According to DSH, SrLaGaO4 [I4mm] (on the lattice of SrLaAlO4) has a calculated VBM–CBM gap of 5.9 eV.

At the r2SCAN+rVV10 level, Fe7Pb7F34 [C2/m] (remark: not the ground state; doubtful: the gap is so narrow that the bands may be crossed or inverted) shows a calculated VBM–CBM gap of 0.1 eV.